First-principles data

Formula & Case & Theory & Remark & ⁶⁹Ga isotropic hyperfine coupling [MHz] & ⁶⁹Ga anisotropic hyperfine parameter b (A∥ = a + 2b) [MHz] \\
\hline
wurtzite GaN & Rh in an interstitial position (Rh$_{i}$), charge +2, spin 1/2, about Cs symmetry, nucleus: Ga with 4 N at 1.93 to 2.01 Å, 4.14 Å from the atom with the most spin, mean of 2 alike & r²SCAN on HSE06 geometries & the isotropic part lacks core polarization; in a test radical the isotropic part was over 25% off the all-electron value & 36.2 & 1.81 \\